Pd20AgAu3 (I4/mmm) was studied in HSE06 hybrid DFT (remark: doubtful: it includes the strain energy of another functional's geometry), where its excess enthalpy over a mechanical mixture of P4/mmm Pd5Au and P4/mmm Pd5Ag equals -2.585 meV per atom.